[transition-state theory on r2SCAN+rVV10] bare TiN(100), reaction Ru(tmm)(CO)3 → Ru(tmm)(CO)2* + CO* (Ru(tmm)(CO)3 = tricarbonyl(trimethylenemethane)ruthenium) at a full inhibitor layer of butylsilane (bound by SiH3(nBu) → SiC4H11* + ½ H2; 5.6 per nm²), 1.78 nm² cell, gas at 10 Pa (remark: not checked against measurements; from a constrained structure, not a true saddle; with estimated vibrations): log10 of the reactive uptake coefficient at 250 °C = -57.1